Calculated properties

O2 adsorbed on bare θ-TaN(0001), ending in Ta, coverage 1.12 per nm², reacted: split into 2 × O (on Ta), 1 O-O bond opened | rev-vdW-DF2 (remark: the surface is metastable, as it has a lower form) | shortest interfacial O-Ta bond, adsorbate O to substrate Ta: 2.03 Å